{"formula": "MnCoNiGa", "sg": "F-43m", "xc": "DFT (r2SCAN)", "absorption cross section per particle volume (C_abs/V) for a small sphere immersed in water, 400 to 700 nm [μm²/μm³]": 14, "absorption cross section per particle volume (C_abs/V) for a small sphere immersed in water, 700 to 1350 nm [μm²/μm³]": 8.4}